With r2SCAN+rVV10 shifted to the HSE06 gap, we obtain for C₈H₄Br₆ in No. 15 a refractive index at 589 nm for light polarized at 37° to a of 1.91, a refractive index nb at 589 nm of 2.00 and a refractive index n for 589 nm light polarised at 50° to the c axis of 2.02.

Calculations on TlAcCl in No. 166 with r2SCAN shifted to the HSE06 gap + spin-orbit coupling yield an ordinary refractive index at 589 nm of 3.87 and a refractive index nc at 589 nm of 4.15.

With r2SCAN+rVV10 shifted to the HSE06 gap, we obtain for WTeSe in No. 164 an ordinary refractive index at 589 nm of 4.70 and a refractive index nc at 589 nm of 3.60.

With r2SCAN shifted to the HSE06 gap, we obtain for LaMg₂MnN₄ in No. 31 a refractive index along the a axis at 589 nm of 2.90, a refractive index nb at 589 nm of 2.94 and a refractive index nc at 589 nm of 2.99.